First-principles data

crystal  symmetry  system  expt.  method  remark  result
Ca3GeAs  Pm-3m  -  -  DFT-PBEsol  -  electronic density of states near the Fermi level (within about 0.2 eV) 0.921 states/eV per atom; polycrystalline shear modulus in the Voigt-Reuss-Hill approximation 20.16 GPa; Young's modulus (Voigt–Reuss–Hill average) 50.70 GPa; stiffness matrix element C11 85.95 GPa; stiffness matrix element C12 9.31 GPa; stiffness matrix element C44 12.72 GPa
3R-RhCuO₂  -  -  -  DFT (r2SCAN)  -  average electron effective mass 0.56 mₑ
CuLi₂Ge  F4̄3m  -  -  MS2  -  theoretical band-gap energy 0.0 eV
GaAl2P3  Imm2  -  -  PBEsol+D3(BJ)  -  theoretical band-gap energy 1.4 eV
rock-salt LaP  Fm-3m  at 8 GPa  LaP (Fm-3m) at ambient pressure: bulk modulus 67 GPa  PET-OMAD-S (machine-learned potential)  -  B_0 93 GPa
ordered ZnS₀.₅Te₀.₅  R3m  -  -  DFT-PBEsol  -  polycrystalline shear modulus in the Voigt-Reuss-Hill approximation 27.46 GPa; Young's modulus (Voigt–Reuss–Hill average) 71.61 GPa; stiffness matrix element C11 102.6 GPa; stiffness matrix element C12 39.94 GPa; stiffness matrix element C13 36.68 GPa
Zr₂CB  P3̄m1  -  -  DFT-PBEsol  -  frequency of the lowest Γ-point optical mode (negative values denote imaginary frequencies) 217.7 cm⁻¹
NbTi₂C₂N  I4mm  -  -  DFT-PBEsol  without LO-TO splitting  highest-frequency Γ mode without LO–TO splitting 660 cm⁻¹